Calculated properties

| Formula | Symmetry | Method | Remark | Alloy formation enthalpy from the I4mm parent compounds Rb2ZrClBr5 and Rb2ZrClI5 [meV/atom] |
|---|---|---|---|---|
| monoclinic ZrRb2ClI3Br2 | Cm, #8 | LDA | doubtful: the cell and its end members may not have kept one structure | -8.991 |